Computed values

compound; space group; case; functional; remark; total energy with respect to the Pmm2-ordered phase [meV atom⁻¹]
MgZnHg2SeTe3; Aem2, orthorhombic; -; HSE; -; -7.768
ordered TiS0.5Se1.5; P2/m, monoclinic; -; TM; doubtful: it includes the strain energy of another functional's geometry; -5.504
Ga2Al2AsSb3; Fmm2, orthorhombic; Amm2 order; rSCAN; doubtful: it includes the strain energy of another functional's geometry; -3.017
ordered In0.25Al0.75As; Pc, monoclinic; -; r²SCAN; -; 1.036
CdHgSSe; P222_1, orthorhombic; -; PET-OMat-S (machine-learned potential); -; -0.001
Mg2HgZnSeTe3; P1; -; vdW-DF-C09; doubtful: it includes the strain energy of another functional's geometry; -10.39
Zn6SSe2Te3; Amm2, orthorhombic; -; MS1; doubtful: it includes the strain energy of another functional's geometry; 1.128
ordered Ta0.25Nb0.75N; C2/m, monoclinic; -; SCAN; doubtful: it includes the strain energy of another functional's geometry; -0.213